DFT results

At the DFT (r2SCAN) level, NbCrPt5 (Cm) shows a site magnetic moment (max.) of 3.09 μ_B, a saturation magnetization of 0.00 T, a spin polarization ratio at the Fermi energy (absolute value) of 0.00 % and an energy advantage of parallel spin alignment over the best alternative arrangement of -54 meV per magnetic atom.
According to HSE06 with spin-orbit coupling, rhombohedral Bi$_2$Sb$_2$Te$_3$ (R$\bar{3}$m, rhombohedral) has an E$_g$(HSE06) − E$_g$(HSE06+SOC) of 0.00 eV and a HSE06 band gap without SOC of 0.00 eV.
At the DFT (r2SCAN) level, triclinic Hf$_2$K$_3$MgTe$_{10}$Ti$_2$ (P$\bar{1}$, triclinic) shows a shear modulus of 15 GPa and a modulus of elasticity in tension of 37 GPa.
According to hybrid DFT (HSE06), CuNiO2 (C2/m) has an average altermagnetic spin splitting (HSE06) of 0.035 eV.
According to DFT (r2SCAN), orthorhombic Rb$_2$SiF$_6$ (rubidium hexafluorosilicate) (Immm, orthorhombic) has a ΔH$_f$ of -3.27 eV atom⁻¹. Measurements on Rb2SiF6 (Fm-3m) find a formation enthalpy of -2838 kJ/mol (single crystal, 298 K).
At the r²SCAN+rVV10 level, orthorhombic CrSeBr (chromium selenide bromide) (Pmmn, orthorhombic) shows a volume of 23.6 Å^3/atom.
At the PBE0 level, orthorhombic BaCu$_2$LaO$_4$ (Pmma, orthorhombic) shows a net magnetic moment μ of 0.00 μB/atom.
At the DFT (r2SCAN) level, the (100) surface of Hf20Zr6CoC27 (Fm-3m) (no spin) shows a surface energy of 1.77 J m⁻².